DFT results

Calculations on an O vacancy with added 2 H near the interface of monoclinic HfO2(001) on amorphous SiO2 (5.9 Å into the monoclinic HfO2 from interface 1) with TASK (remark: one site in one model; its depth differs with its charge; the same calculation in HSE06 missed its lab check) yield a height of the +2/0 charge-state transition level above the valence band maximum of monoclinic HfO2 of 3.58 eV and a height of the 0/-2 charge-state transition level above the valence band maximum of monoclinic HfO2 of 4.96 eV.